We ran r²SCAN on Gd₃CdAlS₇ (P6₃) (evaluated at temperature T = 600 K) and found that its median free path ℓ of the phonons that carry heat is 16 nm, its median speed of heat-carrying phonons is 2.1 km/s and its median lifetime of heat-carrying phonons is 6.3 ps.
When Li8CeO6 (R-3) (at 300 K) is calculated with r²SCAN, the median free path ℓ of the phonons that carry heat is 25 nm, the median speed of heat-carrying phonons is 4.0 km/s and the median lifetime of heat-carrying phonons is 5.6 ps.
We ran r2SCAN+U on ZrTaVO₆ (P4₂nm) (evaluated at temperature T = 600 K) and found that its median free path ℓ of the phonons that carry heat is 13 nm, its median speed of heat-carrying phonons is 3.3 km/s and its median lifetime of heat-carrying phonons is 3.0 ps.
We ran r2SCAN+U on TiSnNbO₆ (P-31c) (evaluated at temperature T = 300 K) and found that its median free path ℓ of the phonons that carry heat is 28 nm, its median speed of heat-carrying phonons is 3.5 km/s and its median lifetime of heat-carrying phonons is 7.2 ps.
When cubic spinel CdIn₂O₄ (evaluated at temperature T = 600 K) is calculated with r²SCAN, the median free path ℓ of the phonons that carry heat is 75 nm, the median speed of heat-carrying phonons is 2.5 km/s and the median lifetime of heat-carrying phonons is 22 ps.
When MnPS₄ (C2/m) (evaluated at temperature T = 600 K) is calculated with r2SCAN+rVV10, the median free path ℓ of the phonons that carry heat is 22 nm, the median speed of heat-carrying phonons is 3.9 km/s and the median lifetime of heat-carrying phonons is 4.8 ps.
When Mg₂ZnP₂ (P3m1) (evaluated at temperature T = 300 K) is calculated with r²SCAN, the median free path ℓ of the phonons that carry heat is 12 nm, the median speed of heat-carrying phonons is 3.1 km/s and the median lifetime of heat-carrying phonons is 3.8 ps.
When alpha-SrTa₂O₆ (evaluated at temperature T = 300 K) is calculated with r²SCAN, the median free path ℓ of the phonons that carry heat is 18 nm, the median speed of heat-carrying phonons is 2.6 km/s and the median lifetime of heat-carrying phonons is 7.2 ps.